Computed values

When InSBr in P2₁/c, no. 14 is calculated with G₀W₀@r2SCAN, the least direct gap by G0W0 from r2SCAN is 3.81 eV and the excess of the least direct gap over the band gap by G0W0 from r2SCAN is 0.00 eV.